Crystal & Symmetry & Functional & Result \\
\hline
Zn$_3$Cu$_4$Pt & #51 & r²SCAN & nearest neighbours (Cu–Zn) 2.55 Å; nearest neighbours (Pt–Cu) 2.63 Å \\
Y3Ag4ScS8 & R-3m & r²SCAN+rVV10 & nearest neighbours (Sc–S) 2.64 Å; nearest neighbours (Y–S) 2.72 Å; nearest neighbours (Ag–S) 2.76 Å \\
Ca$_2$TeO$_5$ & #15 & r²SCAN & nearest neighbours (Te–O) 1.89 Å; nearest neighbours (Ca–O) 2.33 Å \\
BiMgIn2O6 & R3 & r²SCAN & nearest neighbours (Mg–O) 2.11 Å; nearest neighbours (In–O) 2.13 Å; nearest neighbours (Bi–O) 2.21 Å \\